DFT results

Calculations on LiZrRhPb [No. 216] with AM05 yield a computed width of the largest electronic gap close to E_F of 1.230 eV and a computed energy separation between the highest filled and lowest empty states of 1.230 eV.